{"compound": "Ni2RhCu3", "space_group": "P21/m", "method": "DFT-r2SCAN", "3d-projected local density of states at the Fermi level per eV per nickel atom": 1.29, "4d-projected local density of states at the Fermi level per eV per rhodium atom": 1.10, "3d-projected local density of states at the Fermi level per eV per copper atom": 0.19}
{"compound": "Bi2RuSc3Zr3", "space_group": "P-62m", "method": "DFT-r2SCAN", "3d-projected local density of states at the Fermi level per eV per scandium atom": 0.69, "4d-projected local density of states at the Fermi level per eV per zirconium atom": 1.31, "4d-projected local density of states at the Fermi level per eV per ruthenium atom": 0.76, "6s-projected local density of states at the Fermi level per eV per bismuth atom": 0.009, "6p-projected local density of states at the Fermi level per eV per bismuth atom": 0.077}
{"compound": "Ag2Ba2Sn", "space_group": "C2/c", "method": "DFT-r2SCAN", "5d-projected local density of states at the Fermi level per eV per barium atom": 0.14, "4d-projected local density of states at the Fermi level per eV per silver atom": 0.008, "5s-projected local density of states at the Fermi level per eV per tin atom": 0.010, "5p-projected local density of states at the Fermi level per eV per tin atom": 0.073}
{"compound": "Ag4BaSb3", "space_group": "P4/mmm", "method": "r2SCAN+rVV10", "5d-projected local density of states at the Fermi level per eV per barium atom": 0.21, "4d-projected local density of states at the Fermi level per eV per silver atom": 0.081, "5s-projected local density of states at the Fermi level per eV per antimony atom": 0.022, "5p-projected local density of states at the Fermi level per eV per antimony atom": 0.52}
{"compound": "Ti3Ni3PdAs4", "space_group": "Pm", "method": "DFT-r2SCAN", "3d-projected local density of states at the Fermi level per eV per titanium atom": 0.34, "3d-projected local density of states at the Fermi level per eV per nickel atom": 0.15, "4d-projected local density of states at the Fermi level per eV per palladium atom": 0.068, "4s-projected local density of states at the Fermi level per eV per arsenic atom": 0.004, "4p-projected local density of states at the Fermi level per eV per arsenic atom": 0.059}
{"compound": "AgAlScY", "space_group": "F-43m", "method": "DFT-r2SCAN", "4d-projected local density of states at the Fermi level per eV per yttrium atom": 0.79, "3d-projected local density of states at the Fermi level per eV per scandium atom": 1.06, "4d-projected local density of states at the Fermi level per eV per silver atom": 0.080, "3p-projected local density of states at the Fermi level per eV per aluminum atom": 0.18}
{"compound": "Ba4Pd", "space_group": "P2/m", "method": "r2SCAN+rVV10", "5d-projected local density of states at the Fermi level per eV per barium atom": 0.48, "4d-projected local density of states at the Fermi level per eV per palladium atom": 0.032}
{"compound": "Pd8Pt2Al", "space_group": "C2/m", "method": "DFT-r2SCAN", "4d-projected local density of states at the Fermi level per eV per palladium atom": 1.19, "5d-projected local density of states at the Fermi level per eV per platinum atom": 1.60, "3p-projected local density of states at the Fermi level per eV per aluminum atom": 0.15}
{"compound": "Zr3IrN", "space_group": "Cmcm", "method": "DFT-r2SCAN", "4d-projected local density of states at the Fermi level per eV per zirconium atom": 0.52, "5d-projected local density of states at the Fermi level per eV per iridium atom": 0.55, "2p-projected local density of states at the Fermi level per eV per nitrogen atom": 0.053}
{"compound": "AsCHf3", "space_group": "Cmcm", "method": "DFT-r2SCAN", "5d-projected local density of states at the Fermi level per eV per hafnium atom": 0.51, "2p-projected local density of states at the Fermi level per eV per carbon atom": 0.071, "4s-projected local density of states at the Fermi level per eV per arsenic atom": 0.008, "4p-projected local density of states at the Fermi level per eV per arsenic atom": 0.065}
{"compound": "TiNbAl6", "space_group": "P4/mmm", "method": "DFT-r2SCAN", "3d-projected local density of states at the Fermi level per eV per titanium atom": 0.84, "4d-projected local density of states at the Fermi level per eV per niobium atom": 0.66, "3p-projected local density of states at the Fermi level per eV per aluminum atom": 0.079}
{"compound": "Cu3As", "space_group": "Pmmn", "method": "DFT-r2SCAN", "3d-projected local density of states at the Fermi level per eV per copper atom": 0.070, "4s-projected local density of states at the Fermi level per eV per arsenic atom": 0.043, "4p-projected local density of states at the Fermi level per eV per arsenic atom": 0.30}
{"compound": "CoSnZr", "space_group": "P-62m", "method": "DFT-r2SCAN", "4d-projected local density of states at the Fermi level per eV per zirconium atom": 0.30, "3d-projected local density of states at the Fermi level per eV per cobalt atom": 0.18, "5s-projected local density of states at the Fermi level per eV per tin atom": 0.006, "5p-projected local density of states at the Fermi level per eV per tin atom": 0.11}
{"compound": "Hf3N8ScZr4", "space_group": "R-3m", "method": "DFT-r2SCAN", "3d-projected local density of states at the Fermi level per eV per scandium atom": 0.31, "5d-projected local density of states at the Fermi level per eV per hafnium atom": 0.36, "4d-projected local density of states at the Fermi level per eV per zirconium atom": 0.63, "2p-projected local density of states at the Fermi level per eV per nitrogen atom": 0.10}
{"compound": "Bi3La6Sb2Se", "space_group": "C2/m", "method": "r2SCAN+rVV10", "5d-projected local density of states at the Fermi level per eV per lanthanum atom": 0.34, "4f-projected local density of states at the Fermi level per eV per lanthanum atom": 0.049, "6s-projected local density of states at the Fermi level per eV per bismuth atom": 0.001, "6p-projected local density of states at the Fermi level per eV per bismuth atom": 0.066, "5s-projected local density of states at the Fermi level per eV per antimony atom": 0.001, "5p-projected local density of states at the Fermi level per eV per antimony atom": 0.060}
{"compound": "B4Ir3Mg", "space_group": "Cmcm", "method": "DFT-r2SCAN", "5d-projected local density of states at the Fermi level per eV per iridium atom": 0.23, "2p-projected local density of states at the Fermi level per eV per boron atom": 0.11}
{"compound": "GaIrMg", "space_group": "I4mm", "method": "DFT-r2SCAN", "5d-projected local density of states at the Fermi level per eV per iridium atom": 0.65, "4s-projected local density of states at the Fermi level per eV per gallium atom": 0.061, "4p-projected local density of states at the Fermi level per eV per gallium atom": 0.19}
{"compound": "Ge4Sr3Zn2", "space_group": "C2/m", "method": "DFT-r2SCAN", "4d-projected local density of states at the Fermi level per eV per strontium atom": 0.26, "3d-projected local density of states at the Fermi level per eV per zinc atom": 0.004, "4s-projected local density of states at the Fermi level per eV per germanium atom": 0.029, "4p-projected local density of states at the Fermi level per eV per germanium atom": 0.15}
{"compound": "Al3Nb2Rh", "space_group": "P6_3/mmc", "method": "DFT-r2SCAN", "4d-projected local density of states at the Fermi level per eV per niobium atom": 1.00, "4d-projected local density of states at the Fermi level per eV per rhodium atom": 0.71, "3p-projected local density of states at the Fermi level per eV per aluminum atom": 0.25}
{"compound": "InPd4Pt3", "space_group": "C2/m", "method": "DFT-r2SCAN", "4d-projected local density of states at the Fermi level per eV per palladium atom": 0.93, "5d-projected local density of states at the Fermi level per eV per platinum atom": 1.44, "5s-projected local density of states at the Fermi level per eV per indium atom": 0.036, "5p-projected local density of states at the Fermi level per eV per indium atom": 0.23}
{"compound": "Hf2Zn3In", "space_group": "Fmmm", "method": "DFT-r2SCAN", "5d-projected local density of states at the Fermi level per eV per hafnium atom": 0.95, "3d-projected local density of states at the Fermi level per eV per zinc atom": 0.015, "5s-projected local density of states at the Fermi level per eV per indium atom": 0.006, "5p-projected local density of states at the Fermi level per eV per indium atom": 0.14}
{"compound": "AsBi2TeY4", "space_group": "P2/m", "method": "r2SCAN+rVV10", "5p-projected local density of states at the Fermi level per eV per tellurium atom": 0.053}
{"compound": "PtSc4", "space_group": "I4/m", "method": "DFT-r2SCAN", "3d-projected local density of states at the Fermi level per eV per scandium atom": 0.53, "5d-projected local density of states at the Fermi level per eV per platinum atom": 0.13}
{"compound": "CaY5Ru4", "space_group": "P4/mmm", "method": "DFT-r2SCAN", "3d-projected local density of states at the Fermi level per eV per calcium atom": 0.50, "4d-projected local density of states at the Fermi level per eV per yttrium atom": 0.44, "4d-projected local density of states at the Fermi level per eV per ruthenium atom": 0.42}
{"compound": "Pt2Zn", "space_group": "P2/m", "method": "DFT-r2SCAN", "5d-projected local density of states at the Fermi level per eV per platinum atom": 0.56, "3d-projected local density of states at the Fermi level per eV per zinc atom": 0.009}
{"compound": "NiPd4Pt", "space_group": "P2/m", "method": "DFT-r2SCAN", "3d-projected local density of states at the Fermi level per eV per nickel atom": 0.81, "4d-projected local density of states at the Fermi level per eV per palladium atom": 1.02, "5d-projected local density of states at the Fermi level per eV per platinum atom": 1.16}
{"compound": "Mg3Pt3Sc", "space_group": "Cmmm", "method": "DFT-r2SCAN", "3d-projected local density of states at the Fermi level per eV per scandium atom": 0.66, "5d-projected local density of states at the Fermi level per eV per platinum atom": 0.13}
{"compound": "Np2PaRb3Te6", "space_group": "C2/m", "method": "r2SCAN+rVV10", "6d-projected local density of states at the Fermi level per eV per protactinium atom": 0.49, "5f-projected local density of states at the Fermi level per eV per protactinium atom": 2.77, "6d-projected local density of states at the Fermi level per eV per neptunium atom": 0.61, "5f-projected local density of states at the Fermi level per eV per neptunium atom": 0.36, "5s-projected local density of states at the Fermi level per eV per tellurium atom": 0.004, "5p-projected local density of states at the Fermi level per eV per tellurium atom": 0.048}
{"compound": "La2Ru2Ge2B", "space_group": "C2/m", "method": "DFT-r2SCAN", "5d-projected local density of states at the Fermi level per eV per lanthanum atom": 0.65, "4f-projected local density of states at the Fermi level per eV per lanthanum atom": 0.051, "4d-projected local density of states at the Fermi level per eV per ruthenium atom": 0.46, "4s-projected local density of states at the Fermi level per eV per germanium atom": 0.019, "4p-projected local density of states at the Fermi level per eV per germanium atom": 0.16, "2p-projected local density of states at the Fermi level per eV per boron atom": 0.17}
{"compound": "La2Ru2Ga", "space_group": "C2/c", "method": "DFT-r2SCAN", "5d-projected local density of states at the Fermi level per eV per lanthanum atom": 0.31, "4f-projected local density of states at the Fermi level per eV per lanthanum atom": 0.035, "4d-projected local density of states at the Fermi level per eV per ruthenium atom": 0.39, "4s-projected local density of states at the Fermi level per eV per gallium atom": 0.034, "4p-projected local density of states at the Fermi level per eV per gallium atom": 0.28}
{"compound": "Ga3Nb12Ni", "space_group": "Pmmm", "method": "DFT-r2SCAN", "4d-projected local density of states at the Fermi level per eV per niobium atom": 1.24, "3d-projected local density of states at the Fermi level per eV per nickel atom": 0.82, "4s-projected local density of states at the Fermi level per eV per gallium atom": 0.039, "4p-projected local density of states at the Fermi level per eV per gallium atom": 0.32}
{"compound": "AlNTa3", "space_group": "Cmcm", "method": "DFT-r2SCAN", "5d-projected local density of states at the Fermi level per eV per tantalum atom": 0.60, "3p-projected local density of states at the Fermi level per eV per aluminum atom": 0.090, "2p-projected local density of states at the Fermi level per eV per nitrogen atom": 0.12}